Computed values

[r2SCAN on HSE06 geometries] monoclinic ZrO2 (P21/c), Ge on Zr's site next to Si on Zr's site, charge -1, spin 1/2, about C1 symmetry, nucleus: Zr with 7 O at 2.05 to 2.27 Å, 3.64 Å from the atom with the most spin (remark: this charge is never the stable one): quadrupole interaction constant eQV_zz/h for zirconium-91 = -20.1 MHz, ∫(ρ↑ − ρ↓) dV over the atom's Voronoi cell = 0.009 electrons